formula; symmetry; case; functional; remark; result
CuIn₅Pd₆; C2/m; neutral Pd vacancy (next to 2 Cu, 6 In and 6 Pd), 24-atom supercell; BEEF-vdW; -; near-Fermi-level density of states (DOS, window half-width ≈ 0.4 eV) 0.373 states/eV per atom
Ca₂CrN₃ (100); P1̄; film 14.1 angstroms in thickness; optB86b-vdW; -; theoretical smallest valence-to-conduction band gap at the same k-point 0.825 eV
Co₆FeMnNi₆; P6̄; -; MEAM (force field); -; volume per atom 11 A^3/atom
TiS3; Cmcm; sheet, 1 layer; r²SCAN+D3(BJ); -; m_e* 0.62 m0
AuInScZn (110); F4̄3m; film 7.0 angstroms in thickness; DFT (r2SCAN); -; WF 4.2 eV
Zr2Rh2SbAs; P-4m2; -; hybrid DFT (HSE06); -; "polycrystalline shear modulus in the Voigt-Reuss-Hill approximation 70.95 GPa; modulus of elasticity (Hill average) 185.3 GPa; mixing energy relative to ZrRhSb and ZrRhAs in the F4̄3m structure 23.62 meV atom⁻¹; Poisson's ratio (Voigt–Reuss–Hill average) 0.306; polycrystalline longitudinal elastic wave velocity v_l 5.524 km/s; transverse sound velocity v_t of the polycrystalline aggregate 2.921 km/s"
CuNb₈Rh₇; Fmmm; near configuration; DFT (r2SCAN); -; shortest Cu···Cu pair distance d_min 2.828 Å
Ba₄O₆Pt; R3̄c; In substitutional on Pt, on 1 of 4 sublattice sites; DFT (r2SCAN); -; largest single-site spin moment (m_max) 0.123 μ_B
Dion–Jacobson layered perovskite CsNb₃O₁₀Sr₂; -; -; RS-DDH; -; "theoretical largest eigenvalue gap in the neighborhood of the Fermi level 3.702 eV; theoretical energy gap between occupied and unoccupied states 3.702 eV"
4H-Ge; -; substitutional Li atom (site 2 of 2), Li doping level: 3.12%; DFT (r2SCAN); -; theoretical energy gap between occupied and unoccupied states 0.000 eV
ordered Sr₀.₅Ca₀.₅Si₂; P3̄m1; -; PET-OMat-S (machine-learned potential); -; volume per atom 22 A^3/atom
Al₂CuNi; R3m; -; EAM (force field); doubtful: it relaxed to a cell whose proportions differ from the given one's by over 8%; softest optical mode frequency at q = 0 (negative if unstable) 83.63 1/cm
tetragonal HfO₂ (101); -; film 5.8 angstroms in thickness; DFT (LDA); -; ionization potential 6.9 eV
FePt₂ (001); I4₁/amd; film 17.2 angstroms in thickness; DFT (PBEsol); -; surface energy 2.6 J m⁻²
CLaO (010); C2/m; film 4.0 angstroms in thickness; optB88-vdW; -; surface energy 1.0 J m⁻²
Hf₄SSeTe₆; P3m1; -; r²SCAN+D3(BJ); -; "D_calc 7.510 g/cm³; average distance from each atom to its closest neighbor 2.749 Å; lattice constant a 7.772 Å; lattice parameter c 6.723 Å; average distance between Se and its 3 nearest neighbours 2.695 Å; average distance between S and its 3 nearest neighbours 2.554 Å"
GeSi₇Ti₆Zr₂; Cm; neutral Ti vacancy (site 5 of 5), 32-atom supercell; DFT (PBEsol); -; near-Fermi-level density of states (DOS, window half-width ≈ 0.4 eV) 0.471 states/eV per atom
SnTi₂Zn; P4/mmm; Pb substitutional on Sn, on 1 of 8 sublattice sites; hybrid DFT (HSE06); -; near-Fermi-level density of states (DOS, window half-width ≈ 0.4 eV) 0.507 states/eV per atom
Zn2Si2As3Sb; C2; Sn substituting for Sb, 1 in 4; DFT (PBEsol); doubtful; "total magnetization of the cell 0.222 μ_B; largest single-site spin moment (m_max) 0.051 μ_B"
BrNaO₂S (010); P2₁/m; film 5.5 angstroms in thickness; DFT (PBEsol); -; electron affinity 4.6 eV
AsBaO₆Sb (112̄0); P312; film 5.1 angstroms in thickness; BEEF-vdW; -; ionization potential 7.4 eV
CrPt₃; P6₃/mmc; -; DFT (PBEsol); -; softest optical mode frequency at q = 0 (negative if unstable) 57.05 1/cm
Sc4ZrZn; P4/mmm; Au substituting for Zn, 1 in 4; DFT (LDA); -; near-Fermi-level density of states (DOS, window half-width ≈ 0.4 eV) 1.418 states/eV per atom
AlAuMoTi; Pmmm; Nb substitutional on Ti, on 1 of 8 sublattice sites; DFT (r2SCAN); -; ΔE_sub 0.5 eV
Al₁₀Cu₂Pt₃; C2/m; -; DFT (r2SCAN); doubtful; near-Fermi-level density of states (DOS, window half-width ≈ 0.4 eV) 0.345 states/eV per atom
ordered Cd₀.₂₅Zn₀.₇₅S (010); Cm; film 3.9 angstroms in thickness; hybrid DFT (HSE06); -; electron affinity 3.0 eV
AmOCl; P4/nmm; (100) surface, 3.9 Å film; HSEsol; -; total magnetic moment per atom 2.0 μ_B/atom
Ag₂InO₄Sc (112̄0); P3̄m1; film 8.1 angstroms in thickness; DFT (PBEsol); -; surface energy 1.0 J m⁻²
AlCu₂Pt (110); F4̄3m; film 4.2 angstroms in thickness; DFT (r2SCAN); -; "average distance from each atom to its closest neighbor 2.520 Å; z_max − z_min of the slab's atomic positions 2.462 Å; minimum distance between any two atoms 2.505 Å"
Ag₃Pt; P6̄m2; -; r²SCAN+D3(BJ)-ATM+SOC; -; formation energy 0.0 eV/atom
Ca₂Pd₃Sb₂ (100); C2/m; film 9.9 angstroms in thickness; optB88-vdW; -; near-Fermi-level density of states (DOS, window half-width ≈ 0.2 eV) 0.509 states/eV per atom
AsBa₂O₆Sc; Fm3̄m; P substitutional on As, on 1 of 4 sublattice sites; DD-r²SCANH; -; "theoretical largest eigenvalue gap in the neighborhood of the Fermi level 5.306 eV; theoretical energy gap between occupied and unoccupied states 5.306 eV"